DFT results

| Crystal | Space group | Theory | Volume [Å³/atom] |
|---|---|---|---|
| Cs2KRbTeSe5 | Cm | PBEsol | 34 |
| BaSrAg6In | P3m1 | PBEsol | 23 |
| In2Al2PAs3 | Cmm2 | rSCAN | 25 |
| Cs2MgPbP2 | P-4m2 | PET-MAD-S 1.6 (machine-learned potential) | 32 |
| Nb4W2Si3Ge | Amm2 | r2SCAN | 15 |
| Zr3Cu4Al2 | C2/m | PBEsol | 16 |
| CaMg2CdSe4 | I4/mmm | rMS-RPBEl | 23 |
| La5Ga2 | Ibam | MACE-MPA-0 (machine-learned potential) | 30 |